DFT results

| crystal | symmetry | case | functional | result |
|---|---|---|---|---|
| AuCo4GaS8 | F-43m | at 4 GPa | PET-OMat-S (machine-learned potential) | average volume per atom 15.8 Å^3/atom |
| Sn3GeSe4 | Pm | +1% biaxial strain in the (001) plane | GW (G0W0 from PBE) | calculated smallest valence-to-conduction band gap at the same k-point 1.280 eV |